MnInTeO6 in Pc | r2SCAN+U | cell volume per atom: 12 Å³ per atom
ZnFeF4 in P2/c, temperature: 300, grain: 20 | Boltzmann equation in r2SCAN+U | average frequency-normalised phonon broadening at 300 K from r2SCAN+U Boltzmann transport calculations: 6.51 % | coherence fraction κ_C/κ_L at 300 K (r2SCAN+U, BTE): 28.61 %
chalcopyrite AgInTe2 | Boltzmann equation in r2SCAN+rVV10 | max-to-min anisotropy ratio of the phonon thermal conductivity at 300 K from r²SCAN BTE calculations: 1.08 | lattice thermal conductivity along the least conductive direction at 300 K (BTE, r2SCAN): 1.57 W/m-K | mean relative phonon linewidth at 300 K (dispersion-corrected r2SCAN): 5.0 % | orientation-averaged phonon thermal conductivity at 300 K from r²SCAN Boltzmann transport calculations: 1.61 W/m-K; vs observed: thermal conductivity 1.55 W/(m K) (chalcopyrite)
SrPrCo4P4 in P4/mmm | DFT-r2SCAN (remark: 4f moments left out; the magnetic order is undecided) | largest atomic magnetic moment: 0.73 μB | saturation magnetic polarisation J_s: 0.00 T | abs(P(E_F)): 0.00 % | energy of the lowest non-ferromagnetic order relative to the ferromagnetic state: -1 meV per magnetic atom
Sr2OTe in P4/nmm | DFT-HSE06 | theoretical band gap: 1.9 eV
Ni2Ga2Si in P-3m1 | DFT-r2SCAN | total magnetic moment per atom: 0.0 μ_B/atom
AsTeSe4 in C2/m, (001) face | r2SCAN+rVV10 | specific surface energy: 0.2 J/m2
MgHf4N5 in I4/m, (001) face | DFT-r2SCAN | specific surface energy: 1.7 J/m2